Computed values

Within PBE, Ga2AlP3(11-20) surface in P3m1, No. 156 (slab thickness = 5.7 Å) is found to have a CBM depth below vacuum of 5.09 eV.